We ran RPBE on diffusion of the pair of substitutional Cl and a vacancy on Ir sites along the Σ5 (310)[001] symmetric tilt grain boundary in CsCl-type IrAl (remark: not checked against measurements) and found that its E_seg relative to the same defect in bulk IrAl (negative = bound) is -1.37 eV.